When trigonal ScAgCaCl$_{6}$ in P-31c is calculated with r²SCAN+rVV10, the ab-plane hole mass is 1.9 m_0 and the effective hole mass along the crystallographic c axis is 1.6 m_0.

We ran r²SCAN+rVV10 on hexagonal La$_{3}$CSb in P6$_{3}$/mmc and found that its D(E$_{F}$) with spin-orbit interaction is 0.69 per eV per atom.

We ran r2SCAN meta-GGA on orthorhombic Zn$_{4}$PbSiTeO$_{10}$ in Pnma and found that its modulus of rigidity (G) is 52.2 GPa, its modulus of elasticity in tension is 136 GPa, its Poisson's ratio is 0.30, its mass density is 6.17 g/cm³, its B is 116 GPa and its universal anisotropy index (5G_V/G$_{R}$ + K$_{V}$/K$_{R}$ − 6) is 0.06.

We ran r2SCAN meta-GGA on hexagonal AlSc$_{6}$As$_{2}$ in P-62m and found that its λ at the reflectance dip is 440 nm and its dip reflectivity R$_{dip}$ is 33 %.

We ran r²SCAN+U on monoclinic Co$_{2}$AsO$_{4}$Cl in P2$_{1}$/m and found that its T$_{CW}$ is -55 K.

When Y2ScRu5B2 in P4/mbm is calculated with r2SCAN meta-GGA, the ⟨q$_{Bader}$⟩(Y) is 1.61 e, the ⟨q$_{Bader}$⟩(Sc) is 1.44 e, the ⟨q$_{Bader}$⟩(Ru) is -0.80 e and the ⟨q$_{Bader}$⟩(B) is -0.34 e.

When ScHfPt4Ge2 in Amm2 is calculated with r2SCAN meta-GGA, the product of resistivity and electron mean free path along the least favourable axis is 83.9 ×10⁻¹⁶ Ω m².

We ran r²SCAN+rVV10 on rhombohedral Ga$_{2}$IrBa$_{2}$ in R-3m and found that its absolute value of eQV_zz/h at the gallium nucleus is 39.4 MHz and its maximum gallium nuclear quadrupole resonance (NQR) frequency is 19.7 MHz.